Calculated properties

At the PET-OMAD-S (machine-learned potential) level, SbSc₃SeTe₅ (Cm) shows a volume of 29 A^3/atom.

At the DFT-r2SCAN level, an isolated sheet of H₂O₂Zn (in-plane εxx = εyy = +2%) shows an electron affinity χ of 1.2 eV.